DFT results

Calculations on a Si vacancy with added 4 H near the interface of nitrided SiO2 on 4H-SiC(11-20) (2.2 Å into the 4H-SiC from interface 1) with HSE06 (remark: one site in one model; shallow levels aren't counted) yield a stable charge across the gap of 4H-SiC of 0.00 e.